First-principles data

Formula & Space group & Case & Theory & Remark & Result \\
\hline
Ag2SnTe3 & Cmc21 & (110) surface, 13.5 Å film & HSE & - & theoretical smallest direct gap 1.210 eV \\
hexagonal ZnIn2S4 & P-3m1, #164 & Pb_In (6-fold site), substitution level 1/12 & vdW-DF2 & doubtful & net spin moment of the cell 0.335 μB; largest spin moment on one atom 0.048 μB \\
TaMoSe3Te & - & Cr_Mo (next to 3 Se and 3 Te) in a sheet, substitution level 1/6 & GGA-PBEsol & doubtful & work function 5.1 eV \\
ScZrZn2(110) slab & P4/mmm, #123 & t_film = 6.9 Å & r²SCAN & - & surface energy 1.6 J/m2 \\
Cs3Na3As2 & R-3m & Pb substituting for Na, 1 in 12 & r2SCAN+rVV10 & doubtful: the cell's symmetry or starting geometry may have kept it from a lower structure & net spin moment of the cell 3 μB; largest spin moment on one atom 0.459 μB \\
LaPt4Ag & F-43m, #216 & Zn_Ag, substitution level 1/8 & r2SCAN+rVV10 & - & substitution energy -0.3 eV \\
Ba2Ru7O18 & P-1 & - & r2SCAN+D3(BJ)-ATM & doubtful: it includes the strain energy of another functional's geometry & formation energy -1.5 eV/atom \\
Nb6CuAsP & P-6, #174 & - & MACE-MPA-0 (machine-learned potential) & doubtful: the cell and its end members may not have kept one structure & energy of mixing from Nb6CuP2 and Nb6CuAs2 in the P-62m structure -16.19 meV/atom \\
Sr3AlO & Pm-3m, #221 & - & GGA-PBEsol & - & density of states within about 0.4 eV of the Fermi level 0.704 states/eV per atom; shear modulus (Hill average) 21.75 GPa; Young's modulus (Hill average) 55.82 GPa; elastic constant C11 58.28 GPa; elastic constant C12 35.21 GPa; elastic constant C44 33.22 GPa \\
Rb2IrO2F4(110) slab & C2/m, #12 & t_film = 10.3 Å & HSE & - & ionization energy 5.4 eV \\
Ti7VC2N6 & P1, #1 & neutral v_Ti (site 7 of 7), 32-atom host supercell & r²SCAN & - & density of states within about 0.4 eV of the Fermi level 0.370 states/eV per atom \\
Zr3GeO8 & I-42m, #121 & Sn_Ge, substitution level 1/4 & r2SCAN+rVV10 & - & theoretical widest gap near the Fermi level 4.549 eV; theoretical gap between filled and empty levels 4.549 eV \\
ordered Hf0.2Zr0.8Se2 & C2/m, #12 & isolated sheet, 1-layer & rVV10 & - & theoretical band gap 0.5 eV \\
MgRuCoGe(110) slab & F-43m, #216 & t_film = 18.8 Å & r²SCAN & - & density of states within about 0.2 eV of the Fermi level 0.585 states/eV per atom \\
TiTa2WN4 & P3m1 & Sb substituting for Ta (site 2 of 2), 25% Sb & GGA-PBEsol & - & density of states within about 0.4 eV of the Fermi level 0.306 states/eV per atom \\
Ba2Y2O5 & C2/m, #12 & - & r²SCAN & - & volume 17 Å³/atom \\